First-principles data

Task: estimate the rev-vdW-DF2//r2SCAN+rVV10 result for the reaction HfCl4 → HfCl3* + Cl* on bare Cu(110) (1.08 nm² cell) (remark: not checked against measurements).
Answer: ΔE_rxn (separated reactants → adsorbed products, surface annealed) -1.36 eV

Task: estimate the rev-vdW-DF2 result for surface decomposition of HCN* to CN* + H* on the Al termination of θ-CuAl2(001) (remark: this method missed its lab check; the surface itself rearranges).
Answer: barrier height from the adsorbed reactant to the transition state 0.99 eV and apparent activation energy relative to the gas-phase reactant -0.72 eV

Task: estimate the rev-vdW-DF2 result for Mo(C6H6)2 adsorbed on Mo(110), with half a layer of O in threefold hollows (2×1) (coverage 0.89 per nm², reacted: split into MoC6H6 (on Mo and O) and C6H6 (unbound), 6 Mo-C bonds opened) (remark: not checked against measurements; other products may be lower).
Answer: reactive adsorption energy relative to the gas-phase molecule (negative = exothermic) -2.42 eV

Task: estimate the HSE06 on r2SCAN+rVV10 geometries result for 4L WSe2 in the AbA/CaC/AcA/CbC configuration (sites labeled bottom to top, uppercase for anions and lowercase for cations) (remark: not checked against measurements).
Answer: wavefunction weight on layer 1 from the bottom at the conduction band edge E_c 11 %, wavefunction weight on layer 2 from the bottom at the conduction band edge E_c 39 %, wavefunction weight on layer 3 from the bottom at the conduction band edge E_c 39 % and wavefunction weight on layer 4 from the bottom at the conduction band edge E_c 11 %

Task: estimate the DFT-PBEsol result for Hf0.5Zr0.5O2:Cd (Pca2₁, 6.25% cation-site substitution, 3.12% of O sites vacant for charge balance) (fully relaxed, one Hf15Zr15Cd2O62 special quasirandom structure (SQS), single-domain, x_1 along the long axis and x_3 along P, with P referenced to fluorite) (remark: not checked against measurements).
Answer: piezoelectric stress coefficient e33 -1.09 C/m², piezoelectric stress coefficient e31 -1.05 C/m², piezoelectric stress coefficient e32 -1.42 C/m², piezoelectric stress coefficient e15 -0.10 C/m² and piezoelectric stress coefficient e24 0.60 C/m²

Task: estimate the PBEsol ΔSCF on r2SCAN+rVV10 geometries result for a C atom (in C4H12NSi; bonded to 3 H and Si; one of 2 alike) of reacted SiMe2(NMe2)2 (split into C4H12NSi (on Al and O) and C2H6N (on Al)) on bare alpha-Al2O3 (0001) (0.73 nm⁻² coverage) (remark: its lab check passed, but had no case like this; other products may be lower).
Answer: binding energy E_b of the carbon 1s level with respect to the vacuum level of the surface without adsorbates (calibrated to one measured line) 289.08 eV

Q: What does r2SCAN+rVV10 give for the reaction O-[C3H9Si]* + Hf(OtBu)4 → O-Hf(OtBu)3* + [C3H9Si]OtBu (Hf(OtBu)4 = tetrakis(tert-butoxo)hafnium) at a full inhibitor layer of (dimethylamino)trimethylsilane (bound by SiMe3(NMe2) + H* → SiC3H9* + C2H7N; 2.8 per nm²) on amorphous SiO2 surface bearing 4.1 OH groups per nm² (in-plane cell area 1.45 nm²) (remark: one patch of a glass that a learned potential made; the slab has a lower form)?
A: The Bader charge on the reacting Si atom in the transition state is 3.02 e and the Bader charge on the reacting Hf atom in the transition state is 2.66 e.

Q: What does CCSD(T)//ωB97X-D3(BJ) give for the ClO2F⁺ (weakly bound adduct) + O + 2e⁻ channel in electron-impact ionization of gas-phase ClO3F (remark: not checked against measurements)?
A: The thermochemical threshold at 0 K is 14.45 eV.